Calculations on Ca2LaNbO6 [R3] with DFT-HSE06 yield a computed widest band gap in the vicinity of the Fermi level of 5.346 eV and a computed HOMO-LUMO gap of 5.346 eV.

Calculations on the Ir1 La1 Sn3(100) surface [I4mm] (film thickness 9.5 Å) with optB88-vdW (remark: doubtful: it includes the strain energy of another functional's geometry) yield a surface energy of 0.68 J m-2.

Calculations on Cu2Al [P-3m1] with EAM (force field) yield a mean atomic volume of 11.5 A^3/atom.

With DFT-HSE06, we obtain for the Cl3 F1 K2 V1(010) surface [Immm] (film thickness 7.3 Å) (remark: not the ground state) an ionisation energy of 4.20 eV.

With DFT-r2SCAN, we obtain for Ge-site Pb (site 2 of 2) in Be1 Ge2 N4 Zn1 [I-4] (1 out of 10) a lattice parameter a of 4.388 Å, a unit-cell parameter c of 8.717 Å, an average bond length at the dopant site (4 nearest neighbors) of 2.144 Å and a per-atom volume change ΔV/V0 of 2.514 %.

With rMS-RPBEl, we obtain for Zn3CdGa2N2O4 [P1] (remark: doubtful: it includes the strain energy of another functional's geometry) an enthalpy of mixing ΔH_mix from the Cmc21 end members Zn2GaNO2 and Cd2GaNO2 of 8.828 meV/atom.

With PBEsol+DMFT, we obtain for Co1 Ga2 Ir1 [P4/mmm] a largest persistent d-electron local moment in the paramagnet of 0.279 μB, an instantaneous d-shell moment (maximum over sites) of 1.385 μB and a quasiparticle mass enhancement of 1.466.

Calculations on the Al1 C1 Mo1 Ti1(11-20) surface [P63mc] (film thickness 7.5 Å) with HISS (remark: doubtful: it includes the strain energy of another functional's geometry) yield a surface energy of 2.82 J m-2.